Simulation summary

- CuNa₃OTe (space group I4mm, no. 107): r²SCAN static relative permittivity 7.1
- half-Heusler BiCoZr: r²SCAN static relative permittivity 28.2
- BaSbO3 (space group P-1): r²SCAN static relative permittivity 32.1
- Ca₃Ga₃O₁₄Si₂Ta (space group P321, no. 150): r²SCAN static relative permittivity 23.7; vs experiment: static permittivity = 16.5 (langasite type, single crystal, along a, 298 K)